DFT results

| compound | symmetry | case | theory | remark | result |
|---|---|---|---|---|---|
| beta-Si$_3$N$_4$ | P6$_3$/m | Se-for-N substitution, on the N site with 3 Si neighbours at a mean 1.73 Å, net spin 1 μB at charge 0 and 0 μB at charge -1 | HISS | one charge is never the lowest (negative U); from an extrapolated curve; such barriers missed their lab check, and real ones can be far lower | classical capture barrier from the configuration-coordinate curves (hole capture at charge -1) 2.21 eV |
| SiF$_4$ on the 2×1 reconstructed Si(100) surface terminated by one H per dimer atom | - | coverage 0.85 per nm², intact | r2SCAN+rVV10 | - | deformation energy of the surface 0.00 eV; deformation energy of the adsorbate 0.00 eV; interaction energy of the deformed adsorbate and surface -0.25 eV; nonlocal dispersion term of the adsorption energy -0.17 eV; zero-point energy change on adsorption 0.01 eV; highest harmonic wavenumber of the adsorbate 1021 cm-1 |
| 4H-SiC | - | K-for-Si substitution, on the 2a site with 4 C neighbours at a mean 1.88 Å | r2SCAN meta-GGA | the spin is unsure | local moment on the K atom (charge -2, in its PAW sphere) 0.09 μB |
| O in fcc Al (at the Σ3 (111)[1$\bar{1}$0] coherent twin STGB) | - | interstitial, 1.21 solute atoms per nm² | PBEsol + Landauer transport | the same calculation in r2SCAN missed its lab check on pure metals' clean boundaries; the solute hardly binds there; the solute's site lies off the boundary plane; may not be converged | specific resistance added to the clean boundary's 0.042 fΩ m²; specific resistance 0.174 fΩ m²; mean electron reflection probability 20.3 %; Landauer conductance per area 1.172 ×10¹⁵ S/m² |
| dissociative electron capture by LuH to give Lu + H⁻ in the gas phase | - | - | B2GP-PLYP-D3(BJ)//ωB97X-D3(BJ) | not checked against measurements; includes a large, rough spin-orbit shift; an atom's spin-orbit lowering may be too small | thermochemical threshold energy at 0 K 2.56 eV |
| a-In–Ga–Zn–O with cation ratio In:Ga:Zn = 1:2:1 | - | In atom (bonded to 6 O; 3.21 Å from the defect) at interstitial H (charge -1; as H on metal; nearest metals In at 1.8 Å, In at 2.6 Å, In at 3.2 Å, In at 3.4 Å and Ga at 3.4 Å) | r2SCAN meta-GGA | not checked against measurements; a learned potential made the glass; usually not the lowest form at this charge; without the cell's charged background, about 0.2 eV higher per unit of positive charge; with the core hole its sign may differ | initial-state In 1s binding-energy shift (relative to its element's mean in the defect-free film) -0.57 eV; initial-state In 1s binding-energy shift (relative to the same atom without the defect) 0.17 eV |
| gas-phase reaction Al(iPr-amd)I2 → Al(iPr-amd)I + I | - | iPr-amd: N,N'-diisopropylacetamidinate | rev-vdW-DF2//PBE0-D3(BJ) | not checked against measurements | reaction enthalpy at 298 K 341.7 kJ/mol |
| pristine tungsten (110) substrate | - | F atom (bonded to 3 W of the surface; one of 2 alike) of reacted ClF3 (split into Cl (on W) and 3 × F (on W)), coverage 0.88 per nm² | RPBE ΔSCF on r2SCAN+rVV10 geometries | not checked against measurements; other products may be lower | core-level F 1s binding-energy shift (relative to F bonded to Cl in gaseous ClF3, the mean over its unlike such atoms, after adding the adsorbate-free surface's work function) -3.55 eV |
| amorphous SiO$_2$ on (001) β-Ga$_2$O$_3$ | - | Ga atom (bonded to 4 O at 1.82 to 1.89 Å; 4.6 Å into the β-Ga2O3 from the interface) in a stack | HSE06 ΔSCF | atoms' shifts narrowly missed their lab check; one small model of the interface | core-level Ga 2p binding-energy shift (relative to the mean line inside the β-Ga2O3) 0.25 eV |
| gas-phase dissociative ionization e⁻ + HfCpCl → HfCp + Cl⁺ + 2 e⁻ | - | - | ωB97M-V//ωB97X-D3(BJ) | not checked against measurements; a ground state's spin is unsure; spin-contaminated | thermochemical threshold energy at 0 K 18.49 eV |
| molybdenum cluster (n = 2) on a bare AlN(10$\bar{1}$0) substrate | - | lowest form found, unreacted with the surface | HSE06+D3(BJ)//r2SCAN+rVV10 | the same calculation in r2SCAN+rVV10 missed its lab check | binding energy per atom against isolated adatoms (positive if bound) 1.04 eV; energy to detach one atom as an isolated adatom 2.08 eV; binding energy per atom against free atoms (positive if bound) 3.39 eV |
| gas-phase formation of SiH2ClNHN(CH3)2 and HCl from SiH2Cl2 and (CH3)2NNH2 by protonolysis | - | - | ωB97X-D3(BJ) | - | Si-N distance (new bond in the first product) 1.70 Å; Si-N Mayer bond order (new bond in the first product) 1.21; Hirshfeld charge on the Si in the first product 0.37 e; H-Cl distance (new bond in the second product) 1.28 Å; H-Cl Mayer bond order (new bond in the second product) 0.99 |